Computed values

Calculations on CaGeTe2 [Pm] with r2SCAN+rVV10 yield a B/G ratio of 1.82, a longitudinal wave velocity of 3.50 km/s, a transverse wave speed cT of 1.97 km/s, a vm of 2.19 km/s, a Debye characteristic temperature of 209 K and a minimum phonon thermal conductivity of 0.42 W/mK.
With r2SCAN+rVV10, we obtain for C7H14ClNS2Sn [P-1, No. 2] a B/G ratio of 2.08, a longitudinal wave velocity of 3.09 km/s, a transverse wave speed cT of 1.67 km/s, a vm of 1.87 km/s, a Debye characteristic temperature of 251 K and a minimum phonon thermal conductivity of 0.73 W/mK.
With DFT (r2SCAN), we obtain for Nb5W4Mn [P4/mmm] (remark: metallic, and in good metals electrons carry most of the heat) a B/G ratio of 2.94, a longitudinal wave velocity of 4.82 km/s, a transverse wave speed cT of 2.33 km/s, a vm of 2.62 km/s, a Debye characteristic temperature of 306 K and a minimum phonon thermal conductivity of 0.81 W/mK.
With DFT (r2SCAN), we obtain for barium neodymium niobate [Fm-3m, No. 225] a B/G ratio of 2.19, a longitudinal wave velocity of 6.01 km/s, a transverse wave speed cT of 3.20 km/s, a vm of 3.58 km/s, a Debye characteristic temperature of 422 K and a minimum phonon thermal conductivity of 1.1 W/mK.
With DFT (r2SCAN), we obtain for manganese disilicide [I4/mmm, No. 139] (remark: metallic, and in good metals electrons carry most of the heat) a B/G ratio of 1.25, a longitudinal wave velocity of 8.27 km/s, a transverse wave speed cT of 5.14 km/s, a vm of 5.67 km/s, a Debye characteristic temperature of 745 K and a minimum phonon thermal conductivity of 2.0 W/mK.
Calculations on In2IrNi [P4/mmm, No. 123] with DFT (r2SCAN) (remark: metallic, and in good metals electrons carry most of the heat) yield a B/G ratio of 2.87, a longitudinal wave velocity of 4.37 km/s, a transverse wave speed cT of 2.13 km/s, a vm of 2.40 km/s, a Debye characteristic temperature of 283 K and a minimum phonon thermal conductivity of 0.76 W/mK.
With DFT (r2SCAN), we obtain for CGe2Mn2Sc2 [C2/m, No. 12] (remark: metallic, and in good metals electrons carry most of the heat) a B/G ratio of 1.66, a longitudinal wave velocity of 5.79 km/s, a transverse wave speed cT of 3.34 km/s, a vm of 3.71 km/s, a Debye characteristic temperature of 445 K and a minimum phonon thermal conductivity of 1.1 W/mK.
With DFT (r2SCAN), we obtain for AsCo6Mn5 [Immm, No. 71] (remark: metallic, and in good metals electrons carry most of the heat) a B/G ratio of 1.78, a longitudinal wave velocity of 6.52 km/s, a transverse wave speed cT of 3.70 km/s, a vm of 4.11 km/s, a Debye characteristic temperature of 541 K and a minimum phonon thermal conductivity of 1.5 W/mK.
With DFT (r2SCAN), we obtain for Mn2Rh3Sb [P-3m1, No. 164] (remark: metallic, and in good metals electrons carry most of the heat) a B/G ratio of 2.37, a longitudinal wave velocity of 5.41 km/s, a transverse wave speed cT of 2.81 km/s, a vm of 3.14 km/s, a Debye characteristic temperature of 380 K and a minimum phonon thermal conductivity of 1.0 W/mK.
With DFT (r2SCAN), we obtain for FInO5Te2 [C2221, No. 20] a B/G ratio of 1.25, a longitudinal wave velocity of 3.86 km/s, a transverse wave speed cT of 2.40 km/s, a vm of 2.64 km/s, a Debye characteristic temperature of 321 K and a minimum phonon thermal conductivity of 0.80 W/mK.
Calculations on FeGe3Ir4La2 [P-4m2, No. 115] with DFT (r2SCAN) (remark: metallic, and in good metals electrons carry most of the heat) yield a B/G ratio of 2.86, a longitudinal wave velocity of 4.46 km/s, a transverse wave speed cT of 2.18 km/s, a vm of 2.45 km/s, a Debye characteristic temperature of 275 K and a minimum phonon thermal conductivity of 0.70 W/mK.
Calculations on AgIr4Te8 [F-43m, No. 216] with r2SCAN+rVV10 (remark: metallic, and in good metals electrons carry most of the heat) yield a B/G ratio of 3.99, a longitudinal wave velocity of 2.93 km/s, a transverse wave speed cT of 1.27 km/s, a vm of 1.43 km/s, a Debye characteristic temperature of 143 K and a minimum phonon thermal conductivity of 0.34 W/mK.
Calculations on AuMg2Sr2 [C2/c, No. 15] with DFT (r2SCAN) (remark: metallic, and in good metals electrons carry most of the heat) yield a B/G ratio of 2.70, a longitudinal wave velocity of 3.09 km/s, a transverse wave speed cT of 1.54 km/s, a vm of 1.73 km/s, a Debye characteristic temperature of 164 K and a minimum phonon thermal conductivity of 0.35 W/mK.
With r2SCAN+U, we obtain for Ag2FeAlO4 [P-3m1] a B/G ratio of 3.22, a longitudinal wave velocity of 5.94 km/s, a transverse wave speed cT of 2.78 km/s, a vm of 3.13 km/s, a Debye characteristic temperature of 411 K and a minimum phonon thermal conductivity of 1.2 W/mK.
With DFT (r2SCAN), we obtain for HfTi2Zn3 [P4/mmm] (remark: metallic, and in good metals electrons carry most of the heat) a B/G ratio of 2.12, a longitudinal wave velocity of 4.89 km/s, a transverse wave speed cT of 2.63 km/s, a vm of 2.94 km/s, a Debye characteristic temperature of 347 K and a minimum phonon thermal conductivity of 0.89 W/mK.
Calculations on CdInPS [R3m] with r2SCAN+rVV10 yield a B/G ratio of 2.65, a longitudinal wave velocity of 4.58 km/s, a transverse wave speed cT of 2.29 km/s, a vm of 2.57 km/s, a Debye characteristic temperature of 261 K and a minimum phonon thermal conductivity of 0.59 W/mK.